{"formula": "H-passivated Ge(110), one H per top Ge, with 1.5 nm⁻² O added by adsorption", "case": "removal of one surface atom as Ge(g), 1.36 nm² cell", "xc": "RPBE//r2SCAN+rVV10", "remark": "not checked against measurements; an upper bound", "removal energy (at the easiest site found, with any ligands taken from the surface) [eV]": 4.88}